When Al at the Si position paired with Hf at the Si position (Al_{Si}–Hf_{Si}) in β-Si3N4 in No. 176 (charge 0, spin 1/2, about Cs symmetry, nucleus: Si with 4 N at 1.69 to 1.76 Å, 3.63 Å from the atom with the most spin, mean of 2 alike) is calculated with HSE06, the integrated spin magnetization in the atom's Voronoi volume is 0.000 electrons and the integrated d spin density inside the atomic PAW sphere is 0.001 electrons.
We ran r²SCAN on HSE06 geometries on Te at the P position paired with a P vacancy (Te_{P}–V_{P}) in GaP (charge +1, spin 1/2, about C1 symmetry, nucleus: P with 4 Ga at 2.35 to 2.36 Å, 5.91 Å from the atom with the most spin) (remark: this charge is never the stable one) and found that its integrated spin magnetization in the atom's Voronoi volume is 0.035 electrons.
When a substitutional Au dopant paired with Fe at an interstitial site (Au_{Si}–Fe_{i}) in Si (charge +1, spin 1, about Cs symmetry, nucleus: Fe with 9 Si at 2.42 to 2.86 Å and 1 Au at 2.59 Å, part of the defect and with the most spin) is calculated with r²SCAN on HSE06 geometries (remark: may be spin-contaminated), the integrated spin magnetization in the atom's Voronoi volume is 2.519 electrons.
When Nb at the Hf position paired with Sn at the Hf position (Nb_{Hf}–Sn_{Hf}) in m-HfO2 (charge -2, spin 1/2, about C1 symmetry, nucleus: Sn with 3 O at 2.15 to 2.25 Å, part of the defect, 3.22 Å from the atom with the most spin) is calculated with HSE06, the integrated spin magnetization in the atom's Voronoi volume is -0.003 electrons and the s-orbital spin population in the atom's PAW sphere is -0.004 electrons.
When an O vacancy paired with an Y vacancy (V_{O}–V_{Y}) in cubic Y2O3 (charge -2, spin 1/2, on the Y site with 6 O at a mean 2.28 Å, about C1 symmetry, nucleus: O with 4 Y at 2.22 to 2.34 Å, 4.29 Å from the atom with the most spin) is calculated with r²SCAN on HSE06 geometries, the integrated spin magnetization in the atom's Voronoi volume is 0.047 electrons.
We ran r²SCAN on HSE06 geometries on Tc at the Ti position (Tc_{Ti}) in rutile TiO2 in No. 136 (charge -1, spin 1, about D2h symmetry, nucleus: Ti with 6 O at 1.86 to 2.05 Å, 2.84 Å from the atom with the most spin, mean of 2 alike) and found that its integrated spin magnetization in the atom's Voronoi volume is -0.051 electrons.
We ran r²SCAN on HSE06 geometries on Zr on C's site in C in Fd-3m (charge -1, spin 1/2, about D2d symmetry, nucleus: C with 4 C at 1.54 to 1.55 Å, 4.37 Å from the atom with the most spin, mean of 8 alike) and found that its integrated spin magnetization in the atom's Voronoi volume is 0.005 electrons.
We ran PBEsol on HSE06 geometries on B on Si's site next to Sc on Si's site in 4H-SiC in P63mc (4H polytype, charge -1, spin 1/2, on the hexagonal site of Si and the quasi-cubic site of Si, about Cs symmetry, nucleus: Si with 4 C at 1.87 to 1.90 Å, 1.88 Å from the atom with the most spin, mean of 2 alike) and found that its integrated spin magnetization in the atom's Voronoi volume is 0.006 electrons.
When Y on La's site in hexagonal La2O3 in P-3m1 (charge +1, spin 1/2, about C1 symmetry, nucleus: Y with 7 O at 2.19 to 2.92 Å, part of the defect, 2.92 Å from the atom with the most spin) is calculated with r²SCAN on HSE06 geometries, the integrated spin magnetization in the atom's Voronoi volume is -0.006 electrons.
We ran r²SCAN on HSE06 geometries on Al on Zr's site next to Hf on Zr's site in monoclinic ZrO2 in P21/c (charge 0, spin 1/2, about C1 symmetry, nucleus: Hf with 7 O at 2.04 to 2.27 Å, part of the defect, 5.68 Å from the atom with the most spin) (remark: a lower, rearranged state exists) and found that its integrated spin magnetization in the atom's Voronoi volume is 0.000 electrons.
When Be on Ga's site next to Cl on O's site in β-Ga2O3 in C2/m (charge +1, spin 1/2, on the Ga site with 4 O at a mean 1.84 Å and the O site with 3 Ga at a mean 1.91 Å, about C1 symmetry, nucleus: Ga with 6 O at 1.91 to 2.10 Å, 2.1 Å from the atom with the most spin) is calculated with PBEsol on HSE06 geometries, the integrated spin magnetization in the atom's Voronoi volume is -0.004 electrons.
We ran r²SCAN on HSE06 geometries on Os on In's site in bixbyite In2O3 in Ia-3 (charge +1, spin 1, on the In site with 6 O at a mean 2.18 Å, about Ci symmetry, nucleus: In with 6 O at 2.12 to 2.29 Å, 3.35 Å from the atom with the most spin, mean of 2 alike) and found that its integrated spin magnetization in the atom's Voronoi volume is 0.013 electrons.
We ran r²SCAN on HSE06 geometries on Ag at the Zn position paired with H at an interstitial site (Ag_{Zn}–H_{i}) in ZnO (charge +1, spin 1/2, about Cs symmetry, nucleus: Zn with 4 O at 1.94 to 2.01 Å, 3.03 Å from the atom with the most spin, mean of 2 alike) (remark: sensitive to the k-mesh) and found that its integrated spin magnetization in the atom's Voronoi volume is 0.009 electrons.
We ran r²SCAN on HSE06 geometries on Sc at the Ga position paired with a N interstitial (Sc_{Ga}–N_{i}) in GaN (charge 0, spin 1/2, about C1 symmetry, nucleus: Sc with 5 N at 2.01 to 2.16 Å, part of the defect, 2.01 Å from the atom with the most spin) and found that its integrated spin magnetization in the atom's Voronoi volume is -0.007 electrons.
When N at the O position paired with N at the O position (N_{O}–N_{O}) in zircon-type HfSiO4 (charge -1, spin 1/2, about C1 symmetry, nucleus: Hf with 7 O at 2.10 to 2.34 Å and 1 N at 2.19 Å, 4.74 Å from the atom with the most spin) is calculated with HSE06 (remark: this charge is never the stable one), the integrated spin magnetization in the atom's Voronoi volume is 0.010 electrons, the p-projected spin magnetization within the atom's PAW sphere is 0.001 electrons and the integrated d spin density inside the atomic PAW sphere is 0.008 electrons.
We ran PBEsol on HSE06 geometries on Ir at the Sn position (Ir_{Sn}) in rutile SnO2 in No. 136 (charge +1, spin 1, about D2h symmetry, nucleus: Sn with 6 O at 2.06 to 2.12 Å, 3.73 Å from the atom with the most spin, mean of 4 alike) and found that its integrated spin magnetization in the atom's Voronoi volume is 0.000 electrons.
When B at the Si position paired with O on the N site (B_{Si}–O_{N}) in sinoite (Si2N2O) (charge +1, spin 1/2, about C1 symmetry, nucleus: Si with 1 O at 1.61 Å and 3 N at 1.70 to 1.84 Å, 1.84 Å from the atom with the most spin) is calculated with r²SCAN on HSE06 geometries, the integrated spin magnetization in the atom's Voronoi volume is -0.011 electrons.
When interstitial Zn in diamond-cubic Ge in Fd-3m (at the measured lattice, charge +1, spin 1/2, about Td symmetry, nucleus: Ge with 4 Ge at 2.45 to 2.51 Å and 1 Zn at 2.57 Å, 2.57 Å from the atom with the most spin, mean of 4 alike) is calculated with r²SCAN on HSE06 geometries (remark: probably depends on the cell's size), the integrated spin magnetization in the atom's Voronoi volume is 0.017 electrons.
When N at the O position paired with N at the O position (N_{O}–N_{O}) in tetragonal ZrSiO4 in No. 141 (charge +1, spin 1/2, about C1 symmetry, nucleus: Si with 3 O at 1.62 Å and 1 N at 1.77 Å, 2.57 Å from the atom with the most spin) is calculated with DD-PBE0 on HSE06 geometries (remark: a lower, rearranged state exists), the integrated spin magnetization in the atom's Voronoi volume is 0.027 electrons.
When C at the O position paired with Cl at the O position (C_{O}–Cl_{O}) in corundum (Al2O3) (charge 0, spin 1/2, about C1 symmetry, nucleus: Al with 5 O at 1.78 to 2.03 Å and 1 Cl at 2.28 Å, 4.86 Å from the atom with the most spin) is calculated with r²SCAN on HSE06 geometries, the integrated spin magnetization in the atom's Voronoi volume is 0.015 electrons.
We ran PBEsol on HSE06 geometries on Mn at the Si position (Mn_{Si}) in zinc-blende SiGe in No. 216 (an ordered alloy, charge 0, spin 3/2, about C3v symmetry, nucleus: Ge with 4 Si at 2.40 to 2.41 Å, 6.05 Å from the atom with the most spin, mean of 6 alike) (remark: may be spin-contaminated; sensitive to the k-mesh) and found that its integrated spin magnetization in the atom's Voronoi volume is -0.015 electrons.
When Al on Hf's site next to Ti on Hf's site in HfZrO4 in Pc (polar orthorhombic phase, Hf and Zr in alternate (001) planes, charge 0, spin 1/2, about C1 symmetry, nucleus: Ti with 7 O at 1.84 to 2.71 Å, part of the defect, 2.71 Å from the atom with the most spin) is calculated with PBEsol on HSE06 geometries (remark: a lower, rearranged state exists), the integrated spin magnetization in the atom's Voronoi volume is -0.004 electrons.
When Ga on Si's site next to interstitial Cu in alpha-quartz SiO2 in P3221 (charge +1, spin 1/2, about C1 symmetry, nucleus: Cu with 4 O at 1.85 to 2.37 Å, part of the defect and with the most spin) is calculated with PBEsol on HSE06 geometries, the integrated spin magnetization in the atom's Voronoi volume is 0.608 electrons.
When P on the In site paired with P on the In site (P_{In}–P_{In}) in InP (charge -1, spin 1/2, about C1 symmetry, nucleus: P with 2 P at 2.23 to 2.24 Å, part of the defect and with the most spin) is calculated with DD-PBE0 on HSE06 geometries (remark: this charge is never the stable one), the integrated spin magnetization in the atom's Voronoi volume is 0.368 electrons.
When Zr at the Al position paired with a N vacancy (Zr_{Al}–V_{N}) in AlN (charge 0, spin 1, about Cs symmetry, nucleus: N with 4 Al at 1.87 to 1.91 Å, 3.56 Å from the atom with the most spin, mean of 2 alike) is calculated with r²SCAN on HSE06 geometries, the integrated spin magnetization in the atom's Voronoi volume is 0.062 electrons.